Calculated properties

Formula	Space group	Functional	Reflectance at a wavelength of 450 nm [%]	Reflectance at a wavelength of 550 nm [%]	Reflectance at a wavelength of 633 nm [%]	Reflectance at a wavelength of 650 nm [%]
Y8CAs3Se3	R-3m	r2SCAN+rVV10	30	25	18	18
CuAu3Zn	C2/c	r²SCAN	49	72	89	90
MnCu2Zn	Fm-3m	r²SCAN	33	62	80	82
La2ScAl3	R-3m	r²SCAN	60	58	62	62